## ZrN in No. 225, Br interstitial, lowest-energy site, kick-out configuration: Br on N site with the N atom ejected, Br coordinated by 4 N and 6 Zr, host N off lattice sites
DFT-r2SCAN results
remark: rough, from a coarse k-mesh
relaxation volume: 27.9 Å³

## 4H-SiC, Cd-on-Si substitution, 4H polytype, charge -1, spin 1/2, on the hexagonal site of Si, about C1 symmetry, nucleus: Si with 4 C at 1.84 to 1.89 Å, 1.84 Å from the atom with the most spin, mean of 2 alike
r²SCAN on HSE06 geometries results
remark: the isotropic part lacks core polarization
isotropic ²⁹Si hyperfine coupling a: 21.2 MHz
axial ²⁹Si hyperfine coupling b (A∥ = a + 2b): -0.26 MHz

## •Ge≡Ge3 defect near the HfO2/Ge(001) interface, 0.6 Å into the Ge from interface 1, the upper (001) face of Ge against HfO2, total charge 0, reaction: Ge• + HCl → Ge-Cl + H
DFT-r2SCAN results
remark: one path at one site in one model; the released atom ends up bonded, not free; an end point may not be fully relaxed; the path dips below its start; not checked against measurements
reaction energy (final less initial state): 0.08 eV

## Pd2Si in No. 189, Au-on-Pd substitution, lowest-energy inequivalent site
PBEsol on r²SCAN geometries results
remark: not checked against measurements
solution energy (against bulk Au and bulk Pd): 0.88 eV

## C in No. 227, substitutional Hg impurity, charge +1, spin 3/2, about Td symmetry, nucleus: C with 4 C at 1.52 to 1.54 Å, 3.66 Å from the atom with the most spin, mean of 12 alike
r²SCAN on HSE06 geometries results
remark: in a test radical the isotropic part was over 25% off the all-electron value
isotropic ¹³C hyperfine coupling a: 2.60 MHz
axial ¹³C hyperfine coupling b (A∥ = a + 2b): 0.61 MHz

## beta-Ga2O3 in C2/m, Ca on Ga's site next to In on Ga's site, charge 0, spin 1/2, on the Ga site with 6 O at a mean 2.00 Å and the Ga site with 6 O at a mean 2.00 Å, about C1 symmetry, nucleus: Ga with 6 O at 1.93 to 2.06 Å, 2.06 Å from the atom with the most spin
DD-PBE0 on HSE06 geometries results
remark: the isotropic part lacks core polarization
isotropic ⁶⁹Ga hyperfine coupling a: -44.1 MHz
axial ⁶⁹Ga hyperfine coupling b (A∥ = a + 2b): -0.50 MHz

## the aqueous cleavage of the Ge-O bond of Ge(GeH3)2(OH)-OGeH3 (a cluster model of germanium's native oxide) by HF with H3O⁺, 3 further explicit waters, etchant at 1 mol/L, its parts already together, direct path with no adduct
LC-ωPBE-D3(BJ)/SMD//B3LYP-D4 results
remark: this method missed its lab check; the change with temperature is unreliable; a lower path may exist
log10 of the Eyring rate per bond in s⁻¹ (80 °C, 1 mol/L of preassociated etchant): 8.5

## RhCl(CO)2* → RhCl(CO)* + CO* on the Al/Rh-terminated RhAl(110) surface with 15.8 preadsorbed Al atoms/nm², cell cross-section 1.01 nm^2
rev-vdW-DF2 results
remark: this method missed its lab check on clean surfaces' barriers; the barrier may be far too high, as the path may not begin at the reactant's lowest pose; the saddle has no imaginary mode on a rigid slab; the surface itself rearranges; the clean surface's value is doubtful
energy of the transition state less that on the clean surface, both relative to the gas: -0.34 eV

## W2C in No. 162, Ge interstitial
optB86b-vdW on r²SCAN geometries results
remark: not checked against measurements
solution energy (against bulk Ge): 4.93 eV

## added molybdenum atom in amorphous SiO2 of low density, charge state q = +1, lowest-energy site per supercell, averaged over supercells
DFT-r2SCAN results
remark: this method missed its lab check; the glass is a bond-switching model
distance from Mo to its nearest atom: 2.27 Å

## a-InGaZnO (In:Ga:Zn = 1:4:1), O atom (bonded to 2 In and 1 Ga; 3.22 Å from the defect) at an O vacancy with one H 2.6 Å away (charge -1; as H on metal; the missing O was bonded to 1 In and 2 Ga; the metals nearest to the vacant site are Ga at 1.4 Å, In at 1.9 Å, Ga at 2.1 Å, Zn at 3.1 Å and Ga at 3.4 Å)
DFT-r2SCAN results
remark: not checked against measurements; a learned potential made the glass; metals trap two of the electrons, and in HSE06 such forms are almost never as stable as charge +1; without the cell's charged background, about 0.2 eV higher per unit of positive charge; with the core hole its sign may differ
initial-state O 1s binding-energy shift (relative to its element's mean in the defect-free film): -0.22 eV
initial-state O 1s binding-energy shift (relative to the same atom without the defect): -0.04 eV

## Si3Ge (P-4m2) with Bi on 3.12% of the Ge sites (3.8×10²⁰ cm⁻³), ordered alloy, periodic array of neutral dopants, at the undoped r2SCAN lattice, no spin-orbit coupling
HSE06 on r²SCAN geometries results
remark: this method missed its lab check
calculated change in the band gap (undoped host with as many electrons in jellium): -0.017 eV

## amorphous In-Ga oxide (In:Ga = 1:2), O atom (neighbours Ga at 1.79 Å (which has 4 O), Ga at 1.97 Å (5 O), In at 2.11 Å (6 O)), defect-free, quenched sample 7
DFT-r2SCAN results
remark: not checked against measurements; a learned potential made the glass
initial-state O 1s binding-energy shift (relative to its element's mean in the defect-free film): -0.66 eV

## Ge substituting for Cu at the (211) twin boundary in θ-CuAl2, substituting on the most compressed Cu site, one solute atom per 0.74 nm²
DFT-r2SCAN results
remark: not checked against measurements
segregation energy from a substitutional site in bulk CuAl2 (negative if bound): 0.05 eV

## Ga-Zn-O in the amorphous phase (Ga:Zn at. ratio 1:2), O atom (of a hydroxyl; neighbours Ga at 1.88 Å (which has 4 O), Zn at 1.96 Å (4 O); H at 0.993 Å; 0.99 Å from the defect) at interstitial H (charge +1; as a hydroxyl; nearest metals Zn at 2.4 Å, Ga at 2.4 Å, Zn at 2.5 Å, Zn at 2.7 Å and Ga at 2.9 Å)
LAK on r²SCAN geometries results
remark: such values missed their lab check; a learned potential made the glass
quadrupole coupling C_Q of ¹⁷O: 5.74 MHz
field-gradient asymmetry η: 0.79

## reaction 2 HfSi(s) + SiH2I2(g) → 3/2 HfSi2(s) + 1/2 HfI4(g) + H2(g)
RPBE//rev-vdW-DF2 results
remark: this method missed its lab check, putting depositions too far uphill
electronic reaction energy: -0.50 eV
reaction free energy with each gas at 1 bar (200 °C): -0.74 eV
reaction free energy with each gas at 1 bar (300 °C): -0.78 eV
reaction free energy with each gas at 1 bar (400 °C): -0.83 eV